Crystal, Space group, Method, Remark, "E_mix (ref. Zr₃N₄ and Ge₃N₄, both I4̄3d) [meV per atom]"
ZrGe₂N₄, I4̄2d, PBEsol, doubtful: the cell and its end members may not have kept one structure, 95.18